Computed values

Task: estimate the PBEsol result for HfO2: polar orthorhombic HfO2 with 1 N, 1 Zr and 3 H added, and 1 Hf and 1 O removed, in charge state +2, structure 6e9517.
Answer: energy relative to the starting structure 0.70 eV

Q: What does DFT-r2SCAN give for Si: silicon with 2 Na and 1 H added, and 1 Si removed, in charge state −1, structure 5e8800?
A: The energy relative to the starting structure is 0.38 eV.

Task: estimate the PBEsol result for Al2O3: the α-Al2O3(0001) surface with 1 F, 1 O and 1 H added, structure 795493.
Answer: energy relative to the starting structure 0.75 eV